DFT results

With r²SCAN+rVV10, we obtain for the etch step CH3Cl(g) → CH3 (on 1 As) + Cl (on 1 Ga) (CH3Cl breaking its C-Cl bond) on clean GaAs(110) surface (periodic slab with a lateral area of 1.35 nm²) (remark: charges from the smooth valence density) a net Bader charge on the atoms originating from the gas at the transition state of -0.18 e and a q$_{Bader}$ summed over the atoms from the gas (adsorbed product state) of -0.78 e.
With r²SCAN+rVV10, we obtain for the etch step (*N)2SiF2 + CF4(g) → (*N)SiF3 + *N(CF3) (CF4 breaking the Si-N back bond; once the site has reacted with 1 HF; the site also has a dative bond to *NH2) on (0001) surface of β-Si$_3$N$_4$ terminated by F (6.0 nm⁻²) and NH (6.0 nm⁻²) (periodic slab with a lateral area of 1.50 nm²) (remark: charges from the smooth valence density) a net Bader charge on the atoms originating from the gas at the transition state of -0.30 e and a q$_{Bader}$ summed over the atoms from the gas (adsorbed product state) of -0.59 e.
With r²SCAN+rVV10, we obtain for the etch step ClF3(g) → ClF2 (on 1 O) + F (on 1 Sn) (ClF3 breaking its Cl-F bond) on SnO$_2$(110) (rutile, P4_2/mnm, clean surface) (periodic slab with a lateral area of 1.29 nm²) (remark: sensitive to the slab's thickness; charges from the smooth valence density) a q$_{Bader}$ summed over the atoms from the gas (adsorbed product state) of -0.29 e.